Simulation summary

When monoclinic Pb3SSe2 [C2/c] is calculated with hybrid DFT (HSE06) (remark: doubtful), the effective mass of electrons is 0.16 mₑ. When RbAu2PSe4 [I222] is calculated with DFT (LDA), the effective mass of electrons is 0.33 mₑ. We ran DFT-PBEsol on monoclinic ordered Sn1.5Si1.5N4 [Pm] and found that its effective mass of electrons is 0.29 mₑ. When tetragonal SnRaLiNaSe4 [I-4] is calculated with hybrid DFT (HSE06), the effective mass of electrons is 0.27 mₑ. We ran mTASK on tetragonal HfCs2Cl5I [I4mm] (remark: doubtful) and found that its effective mass of electrons is 2.46 mₑ. We ran DFT (r2SCAN) on tetragonal Ga4SiGeSe2 [I-4] and found that its effective mass of electrons is 0.07 mₑ. We ran optB88-vdW on monoclinic HfCu2Se3 [P2_1/m] and found that its effective mass of electrons is 0.58 mₑ. We ran DFT-PBEsol on monoclinic PbAgNaSe2 [P2/c] and found that its effective mass of electrons is 0.27 mₑ. When triclinic Sr4Ba2Te5S [P-1] is calculated with DFT (r2SCAN) (remark: doubtful), the effective mass of electrons is 0.38 mₑ. When monoclinic Sn3ZrS7Se [Pm] is calculated with r2SCAN+D3(BJ), the effective mass of electrons is 0.55 mₑ. When monoclinic Pb2Cs2IBr5 [Cm] is calculated with DFT-PBEsol, the effective mass of electrons is 0.59 mₑ. We ran rVV10 on a 2D sheet of triclinic Sb2S3 [P-1] (2 layers) and found that its effective mass of electrons is 0.68 mₑ. When monoclinic Sn2GeSiO8 [P2/m] is calculated with DFT (r2SCAN), the effective mass of electrons is 0.26 mₑ. When cubic Mg4Te3SO16 [P-43m] is calculated with DFT-PBEsol, the effective mass of electrons is 0.77 mₑ. We ran HISS on a 2D sheet of rhombohedral Ge6SnSe8 [R-3] (1 layer) and found that its effective mass of electrons is 0.36 mₑ. We ran DFT (r2SCAN) on orthorhombic Ca2Sr2S3O [Imm2] and found that its effective mass of electrons is 0.45 mₑ. We ran rVV10 on a 2D sheet of trigonal AlGaSeS [P3m1] (4 layers) and found that its effective mass of electrons is 0.50 mₑ. We ran DFT (r2SCAN) on triclinic ordered BiI0.5Br2.5 [P1] and found that its effective mass of electrons is 0.70 mₑ. We ran HISS on SrHN [Cmcm] and found that its effective mass of electrons is 0.36 mₑ. We ran DFT (r2SCAN) on Ba2CaB2S6 [C2/m] and found that its effective mass of electrons is 0.82 mₑ. When orthorhombic SnZnO3 [Pnma] is calculated with DFT (r2SCAN), the effective mass of electrons is 0.21 mₑ. We ran rVV10 on a 2D sheet of trigonal GaInSSe [P3m1] (2 layers) and found that its effective mass of electrons is 0.16 mₑ. When trigonal PtSrPoO6 [P312] is calculated with optB86b-vdW, the effective mass of electrons is 0.94 mₑ. We ran r2SCAN+D3(BJ) on triclinic NbSe2Cl2 [P-1] (remark: doubtful) and found that its effective mass of electrons is 1.21 mₑ. We ran DFT (r2SCAN) on tetragonal Al4GaN2P3 [I-4m2] (remark: doubtful: the gap is so narrow that the bands may be inverted) and found that its effective mass of electrons is 0.15 mₑ. We ran r2SCAN+D3(BJ) on monoclinic HfS2 [C2/m] (remark: doubtful) and found that its effective mass of electrons is 0.54 mₑ. When tetragonal GaAlCuLiSe4 [I-4] is calculated with DFT (r2SCAN), the effective mass of electrons is 0.19 mₑ. When monoclinic Pb4Sr2Te3Se3 [C2/m] is calculated with GLLB-SC, the effective mass of electrons is 0.22 mₑ. We ran rVV10 on a 2D sheet of trigonal Mn2CdBr6 [P-31m] (1 layer) and found that its effective mass of electrons is 1.66 mₑ. We ran DFT-PBEsol on tetragonal Zr2SiGeO8 [I-4m2] (remark: doubtful) and found that its effective mass of electrons is 1.49 mₑ. We ran vdW-DF2 on a 2D sheet of trigonal Re2NiO8 [P-3m1] (2 layers) (remark: doubtful) and found that its effective mass of electrons is 4.13 mₑ. We ran DFT-PBEsol on stannite-type GaCuZn2S4 and found that its effective mass of electrons is 0.15 mₑ.